{"compound": "GeAs2Te4", "space_group": "#166", "system": "point defect V_As", "method": "r2SCAN+rVV10 with HSE06 band edges", "ε(-/0) − E_v [eV]": 0.00, "E_c − ε(-/0) [eV]": 0.45, "ε(2-/-) − E_v [eV]": 0.00, "E_c − ε(2-/-) [eV]": 0.44, "ε(3-/2-) − E_v [eV]": 0.01, "E_c − ε(3-/2-) [eV]": 0.44}